Computed values

With r2SCAN meta-GGA, we obtain for AgK2F3 (P-3m1, No. 164) an average volume per atom of 17.2 Å3/atom. Calculations on WSb2 (Pnnm, No. 58) with r2SCAN meta-GGA yield an average volume per atom of 23.0 Å3/atom. Calculations on CuCo (Cmmm, No. 65) (external pressure of 2 GPa) with DFT (PBEsol) yield an average volume per atom of 10.8 Å3/atom. Calculations on Cs4PtO4 (C2/m) (+1.5% biaxial strain in the (001) plane) with DFT (PBEsol) yield an average volume per atom of 24.0 Å3/atom. With SevenNet-0 (machine-learned potential), we obtain for IrCo3Si8 (Cmmm) an average volume per atom of 13.6 Å3/atom. Calculations on CdRbCl2Br (P4/mmm, No. 123) with DFT (PBEsol) yield an average volume per atom of 29.1 Å3/atom. Calculations on BiZnPTe (R-3m) with r2SCAN+D3(BJ) yield an average volume per atom of 25.8 Å3/atom. Calculations on TlMgO6Br (P-31m, No. 162) with r2SCAN meta-GGA yield an average volume per atom of 12.7 Å3/atom.